Calculated properties

The (101) surface plane of tetragonal tantalum tungsten boride TaWB in P4/mbm was studied in DFT (r2SCAN), where its WF equals 3.94 eV.

Within DFT (r2SCAN), the (105) surface plane of tetragonal Mg-Ag compound Mg4Ag3 in I4/mmm is found to have a WF of 3.95 eV.

The (101) surface of HoCoSi2 in Cmcm (no spin) was studied in DFT (r2SCAN), where its WF equals 4.16 eV.

The (02-21) surface plane of rhombohedral Ta-Mn-Al compound Ta2MnAl3 in R-3m was studied in DFT (r2SCAN), where its WF equals 4.22 eV.

The (311) surface plane of D03 triiron aluminide was studied in DFT (r2SCAN), where its WF equals 3.96 eV.

Within DFT (r2SCAN), the (021) surface of Ca2Ag5 in Ibam is found to have a WF of 3.28 eV.

The (11-20) surface plane of rhombohedral Tm-Mg-Ir compound Tm3MgIr4 in R-3m was studied in DFT (r2SCAN), where its WF equals 4.01 eV.

Within DFT (r2SCAN), the (113) surface plane of orthorhombic Mg-Au compound Mg6Au in Cmcm is found to have a WF of 3.65 eV.

The (201) surface plane of monoclinic hafnium zirconium nitride Hf5ZrN5 in C2/m was studied in DFT (r2SCAN), where its WF equals 2.74 eV.

The (0001) surface plane of hexagonal Zr-Cu-Bi compound Zr5CuBi3 in P6_3/mcm was studied in DFT (r2SCAN), where its WF equals 3.33 eV.

The (111) surface plane of cubic niobium phosphide Nb3P in Pm-3n was studied in DFT (r2SCAN), where its WF equals 3.66 eV.

Within DFT (r2SCAN), the (0001) surface plane of hexagonal Ti4SiC2 in P6_3/mmc is found to have a WF of 4.69 eV.

Within DFT (r2SCAN), the (10-10) surface plane of hexagonal titanium tin nitride Ti2SnN in P6_3/mmc is found to have a WF of 3.61 eV.

The (211) surface plane of orthorhombic yttrium chromium boride YCrB4 in Pbam was studied in DFT (r2SCAN), where its WF equals 4.07 eV.

Within DFT (r2SCAN), the (121) surface of ScFe4Si2 in Pnnm is found to have a WF of 4.24 eV.

Within r2SCAN+rVV10, the (100) surface plane of tetragonal Nd-Zn-Bi compound NdZnBi2 in P4/nmm is found to have a WF of 4.05 eV.